First-principles data

formula & symmetry & system & method & remark & result \\
\hline
Mg₃Ni₅O₈ & R3̄m & copper replacing nickel (Cu_{Ni}) (site 1 of 3), 1/10 substitution & LDA+U & not the ground state & net spin magnetic moment per cell 17 μ_B; largest local spin magnetic moment μ_spin 1.698 μ_B \\
Ca4GeSe5 & I4 & neutral F interstitial, 30-atom cell & DFT (LDA) & - & net spin magnetic moment per cell 0.907 μ_B; largest local spin magnetic moment μ_spin 0.139 μ_B \\
W4STe7 & P3m1 & As substituting for Te (site 1 of 7), 1 in 28 & vdW-DF2 & doubtful & net spin magnetic moment per cell 0.333 μ_B; largest local spin magnetic moment μ_spin 0.051 μ_B \\
FePtPd₂Ni₁₂ & Pmm2 & neutral platinum antisite on the nickel site (Pt_{Ni}) (site 4 of 8), cell size N_atoms = 32 & optPBE-vdW & doubtful & net spin magnetic moment per cell 22.38 μ_B \\